Q: What does r2SCAN meta-GGA give for AlNb3(PO4)6 (R3, no. 146)?
A: The V/N is 13.8 Å³ per atom.

Task: estimate the r2SCAN meta-GGA result for Ti2Si (I4/mcm, no. 140).
Answer: V/N 15.4 Å³ per atom